{"compound": "Ga2TeS4", "space_group": "C2/m", "method": "SevenNet-0+D3(BJ) (machine-learned potential)", "remark": "doubtful: the cell and its end members may not have kept one structure", "formation energy referenced to the C2/m phases of Ga2Te5 and Ga2S5 [meV/atom]": -136.4}
{"compound": "Ga2Te2S3", "space_group": "C2/m", "method": "r2SCAN+D3(BJ)", "remark": "doubtful: the cell and its end members may not have kept one structure", "formation energy referenced to the C2/m phases of Ga2Te5 and Ga2S5 [meV/atom]": -4.235}